Calculated properties

compound & space group & case & functional & remark & result \\
\hline
CaCoC & P4/nmm & - & r²SCAN & - & ρ$_{calc}$ 3.980 g/cm3; mean nearest-neighbour distance 2.219 Å; length of lattice vector a 3.337 Å; unit-cell edge length c 8.317 Å; mean bond length between the Co site and its 4 nearest neighbours 1.949 Å \\
cubic perovskite BaTiO$_{3}$ & - & - & PBEsol & doubtful & m$_{h}$* (harmonic average over directions) 1.128 m₀ \\
C$_{4}$H$_{6}$N$_{4}$O$_{3}$S$_{2}$ & P$\bar{1}$ & at 4 GPa & r²SCAN+D3(BJ)-ATM & - & electron effective mass 2.49 m₀ \\
LaCuO3 & R-3c & +2% uniaxial strain along [11-20], other dimensions held & PBEsol & - & N(E) within ~0.2 eV of E$_{F}$ 0.278 states/eV per atom; total energy per atom referenced to zero strain 3.033 meV/atom; axial stress under uniaxial loading (tensile positive) 4.700 GPa \\
Fe$_{2}$Al$_{3}$Si & Fd$\bar{3}$m & - & SevenNet-l3i5 (machine-learned potential) & - & formation energy per atom -0.45 eV per atom \\
Sc$_{4}$Pd$_{3}$Zn & P4/mmm & - & MACE-MPA-0 (machine-learned potential) & - & C44 41.97 GPa; Hill-averaged Poisson ratio 0.317; polycrystalline P-wave velocity 4.615 km/s; polycrystalline shear wave velocity 2.387 km/s; Debye temperature from elastic constants 302.1 K \\
Sr$_{2}$CaB$_{2}$Se$_{6}$ & C2/m & - & WC & doubtful: it includes the strain energy of another functional's geometry & formation energy per atom -1.06 eV per atom \\
RbMnS$_{2}$ & I$\bar{4}$m2 & - & PBEsol & not the ground state & bulk modulus B 37 GPa \\
CdTl$_{4}$P$_{4}$Se & R3m & - & PET-MAD-S 1.6 (machine-learned potential) & - & formation energy per atom -0.03 eV per atom \\
CoPtPd$_{2}$Si$_{4}$ & Pm & - & MACE-MPA-0 (machine-learned potential) & - & average volume per atom 14.1 A^3/atom \\
Mn2Au4Cu3 & C2/m & - & PBEsol & - & N(E) within ~0.2 eV of E$_{F}$ 0.326 states/eV per atom; electron spin polarization in an energy window around E$_{F}$ -6.31 %; maximum spin magnetic moment on a single atom 3.849 Bohr magnetons \\
TiNbNi$_{2}$Zn$_{2}$ & P$\bar{3}$m1 & +1.5% (0001) biaxial strain, out-of-plane dimension fixed & r²SCAN & - & calculated band gap E$_{g}$ 0.00 eV \\
OF$_{2}$ & Pnma & - & r²SCAN+D3(BJ) & doubtful & mean nearest-neighbour distance 1.417 Å; shortest O–neighbor distance in the first coordination shell 1.416 Å; maximum first-shell O–neighbour separation r$_{max}$ 1.418 Å \\
P8SeS5 & C2/m & - & vdW-DF-C09 & doubtful: it includes the strain energy of another functional's geometry & formation energy per atom -0.06 eV per atom \\
KLi$_{2}$LaCl$_{6}$ & R3 & - & r²SCAN & - & average volume per atom 24.8 A^3/atom \\
Bi2O2Te & I4/mmm & +0.8% biaxial strain in the (100) plane & LDA & - & N(E) within ~0.2 eV of E$_{F}$ 0.069 states/eV per atom \\